Computed values

crystal & system & functional & remark & average bond length for the stretching mode [Å] \\
\hline
hydroxylated monoclinic HfO$_{2}$(-111) slab carrying 2.3 bridging and 2.3 terminal OH groups per square nanometer & band of the Hf-Cl stretch of Cl bonded to Hf (mixed with the skeletal bend at Hf bonded to three Cl and three O; skeletal bend at Hf bonded to Cl and six O; one mode per cell) at the reacting site after the step O-H* + HfCl4 → O-HfCl3* + HCl, computational cell 1.3 nm² in area & GGA-PBEsol & the product may have lower forms & 2.345 \\